Crystal  Symmetry  Case  Theory  Remark  Change of the net moment by a vacancy [μB]
LiMgIrGa  F-43m  neutral Li vacancy  DFT (r2SCAN)  -  0.00
Heusler Co2FeSi  -  V_Co⁰ center  DFT (r2SCAN)  -  -2.72
zinc orthosilicate-I  -  V_Si⁰ center  DFT (r2SCAN)  -  0.00
Dy3Rh2Ga9  Immm  V_Ga⁰ center  DFT (r2SCAN)  4f moments left out  0.00
AgHg2GaTe4  I-42m  V_Hg⁰ center  r2SCAN+rVV10  -  0.00
La2SnO5  Pnma  V_O⁰ center  DFT (r2SCAN)  -  0.00
Al2Ge2O7  C2/c  V_O⁰ center  hybrid DFT (HSE06)  -  0.00
Mg2In2Se5  P-3m1  V_Se⁰ center  r2SCAN+rVV10  -  0.00
AgMg2InTe4  I-42m  V_In⁰ center  DFT (PBEsol)  -  0.00
scandium tungstate  Pbcn  V_W⁰ center  DFT (r2SCAN)  -  2
Ag2BeSnSeS3  Cm  V_Se⁰ center  r2SCAN+rVV10  -  0.00
BaWTeO5F2  P21/c  V_Te⁰ center  r2SCAN+rVV10  -  0.00